Calculated properties

Compound, System, Theory, Remark, Result
"freestanding HfO2 membrane with (111) faces and 8 cation layers, derived from the polar oIII polymorph (Pca2_1)", "bulk P ∥ c, clean slab", r2SCAN+rVV10, not checked against measurements, "out-of-plane distance between metal-ion layers 1 and 2, numbered from the positively poled face 2.945 Å; out-of-plane distance between metal-ion layers 2 and 3, numbered from the positively poled face 2.958 Å; out-of-plane distance between metal-ion layers 3 and 4, numbered from the positively poled face 2.959 Å; out-of-plane distance between metal-ion layers 4 and 5, numbered from the positively poled face 2.959 Å; out-of-plane distance between metal-ion layers 5 and 6, numbered from the positively poled face 2.958 Å; out-of-plane distance between metal-ion layers 6 and 7, numbered from the positively poled face 2.956 Å"
"freestanding ZrO2 membrane with (011) faces and 8 cation layers, derived from the polar oIII polymorph (Pca2_1)", "P ∥ c, Cl⁻(ads) on the P+ face and H⁺(ads) on the P− face, 1 of each per 38 Å² cell", r2SCAN+rVV10, not checked against measurements, "out-of-plane distance between metal-ion layers 1 and 2, numbered from the positively poled face 1.404 Å; out-of-plane distance between metal-ion layers 2 and 3, numbered from the positively poled face 1.982 Å; out-of-plane distance between metal-ion layers 3 and 4, numbered from the positively poled face 1.735 Å; out-of-plane distance between metal-ion layers 4 and 5, numbered from the positively poled face 1.841 Å; out-of-plane distance between metal-ion layers 5 and 6, numbered from the positively poled face 1.750 Å; out-of-plane distance between metal-ion layers 6 and 7, numbered from the positively poled face 1.881 Å"
unsupported 8-cation-layer Hf0.5Zr0.5O2 (-101) slab cleaved from the monoclinic P21/c phase, "Hf/Zr alternating plane by plane, εxx = εyy = +3%, unpassivated", r2SCAN+rVV10, not checked against measurements, "d_1,2 (cation layers numbered from the surface, mean of both surfaces) 1.669 Å; d_2,3 (cation layers numbered from the surface, mean of both surfaces) 1.796 Å; d_3,4 (cation layers numbered from the surface, mean of both surfaces) 1.944 Å; d_4,5 (cation layers numbered from the surface, mean of both surfaces) 1.810 Å"